In the lab, AgAlSe2 (I-42d) shows a band gap of 2.55 eV (chalcopyrite).
Task: estimate the HSE06@PBE result for chalcopyrite AgAlSe2.
Answer: computed min. direct gap 2.201 eV

Q: What does PBEsol give for S substituting for O (4-fold site) in HfZr2TiO8 (Fmm2) (1 in 16) (remark: doubtful: it relaxed to a cell whose proportions differ from the given one's by over 8%)?
A: The substitution energy E_sub is 4.15 eV.